Computed values

According to r²SCAN shifted to the HSE06 gap, O₆WY₂ (P2₁2₁2₁) has a n(0) of 2.06, a high-frequency dielectric constant of 4.25, a refractive index at 589 nm of 2.11, a Δn (long-wavelength limit) of 0.008, a 589 nm birefringence of 0.009 and a constringence of 31.
At the r²SCAN shifted to the HSE06 gap level, low-temperature argyrodite Cu₈GeS₆ shows a n(0) of 2.95, a high-frequency dielectric constant of 8.71, a refractive index at 589 nm of 3.36, a Δn (long-wavelength limit) of 0.104, a 589 nm birefringence of 0.137 and a direct-transition absorption onset at α = 1 × 10⁴ cm⁻¹ of 2.04 eV.
At the r²SCAN+U shifted to the HSE06 gap level, CaAgCrCl6 (P-31c) shows a n(0) of 1.90, a high-frequency dielectric constant of 3.61, a refractive index at 589 nm of 1.97, a Δn (long-wavelength limit) of 0.009, a 589 nm birefringence of 0.005 and a constringence of 16.
According to r²SCAN+U+rVV10 shifted to the HSE06 gap, Cl₆CrGaTl₂ (P-1) has a n(0) of 2.37, a high-frequency dielectric constant of 5.64, a refractive index at 589 nm of 3.34, a Δn (long-wavelength limit) of 0.058, a 589 nm birefringence of 0.492 and a direct-transition absorption onset at α = 1 × 10⁴ cm⁻¹ of 1.92 eV.
According to r²SCAN+rVV10 shifted to the HSE06 gap, BO₃Sb (P-1) has a n(0) of 1.96, a high-frequency dielectric constant of 3.83, a refractive index at 589 nm of 2.01, a Δn (long-wavelength limit) of 0.153, a 589 nm birefringence of 0.181 and a constringence of 26.
According to r²SCAN shifted to the HSE06 gap, CuAlF6 (R-3) has a n(0) of 1.65, a high-frequency dielectric constant of 2.72, a refractive index at 589 nm of 1.71, a Δn (long-wavelength limit) of 0.018, a 589 nm birefringence of 0.023 and a constringence of 14.
At the r²SCAN+rVV10 shifted to the HSE06 gap level, BaSnS3 (C2/c) shows a n(0) of 2.51, a high-frequency dielectric constant of 6.29, a refractive index at 589 nm of 2.86, a Δn (long-wavelength limit) of 0.063, a 589 nm birefringence of 0.350 and a direct-transition absorption onset at α = 1 × 10⁴ cm⁻¹ of 2.05 eV.
At the r²SCAN shifted to the HSE06 gap level, Na2LaYF8 (I-4m2) shows a n(0) of 1.47, a high-frequency dielectric constant of 2.15, a refractive index at 589 nm of 1.47, a Δn (long-wavelength limit) of 0.008, a 589 nm birefringence of 0.008 and a constringence of 96.
According to r²SCAN shifted to the HSE06 gap, CuO₁₄P₄Sc₂ (P2₁/c) has a n(0) of 1.60, a high-frequency dielectric constant of 2.56, a refractive index at 589 nm of 1.62, a Δn (long-wavelength limit) of 0.023, a 589 nm birefringence of 0.026 and a constringence of 51.
At the r²SCAN shifted to the HSE06 gap level, O₈PuSc₂Y (Cmmm) shows a n(0) of 2.25, a high-frequency dielectric constant of 5.04, a refractive index at 589 nm of 2.40, a Δn (long-wavelength limit) of 0.138, a 589 nm birefringence of 0.169 and a direct-transition absorption onset at α = 1 × 10⁴ cm⁻¹ of 2.73 eV.
At the r²SCAN+rVV10 shifted to the HSE06 gap level, Cs2Ce2NpS6 (C2/m) shows a n(0) of 2.07, a high-frequency dielectric constant of 4.28, a refractive index at 589 nm of 2.29, a Δn (long-wavelength limit) of 0.225, a 589 nm birefringence of 0.467 and a direct-transition absorption onset at α = 1 × 10⁴ cm⁻¹ of 2.40 eV.
According to r²SCAN+rVV10 shifted to the HSE06 gap, AcAs₂Bi (Pm) has a n(0) of 4.58, a high-frequency dielectric constant of 21.0, a refractive index at 589 nm of 4.65, a Δn (long-wavelength limit) of 1.591, a 589 nm birefringence of 2.092 and a direct-transition absorption onset at α = 1 × 10⁴ cm⁻¹ of 0.62 eV.
At the r²SCAN shifted to the HSE06 gap level, Am₃NaO₁₄Sb₂Ti₂ (C2/m) shows a n(0) of 2.19, a high-frequency dielectric constant of 4.79, a refractive index at 589 nm of 2.38, a Δn (long-wavelength limit) of 0.169, a 589 nm birefringence of 0.316 and a direct-transition absorption onset at α = 1 × 10⁴ cm⁻¹ of 2.34 eV.
At the r²SCAN+rVV10 shifted to the HSE06 gap level, NH4(H2O2)F (Pnma) shows a n(0) of 1.45, a high-frequency dielectric constant of 2.10, a refractive index at 589 nm of 1.46, a Δn (long-wavelength limit) of 0.097, a 589 nm birefringence of 0.100 and a constringence of 91.
At the r²SCAN shifted to the HSE06 gap level, IrMgTaZn (F-43m) shows a n(0) of 5.21, a high-frequency dielectric constant of 27.2, a refractive index at 589 nm of 7.22, a direct-transition absorption onset at α = 1 × 10⁴ cm⁻¹ of 1.27 eV, a calculated optical absorption onset relative to Eg of 0.94 eV and a direct-transition absorption onset at α = 10 × 10⁴ cm⁻¹ of 1.27 eV.
At the r²SCAN shifted to the HSE06 gap level, Mg₂N₄NaTc (Pmn2₁) shows a n(0) of 2.35, a high-frequency dielectric constant of 5.54, a refractive index at 589 nm of 2.52, a Δn (long-wavelength limit) of 0.033, a 589 nm birefringence of 0.038 and a constringence of 9.3.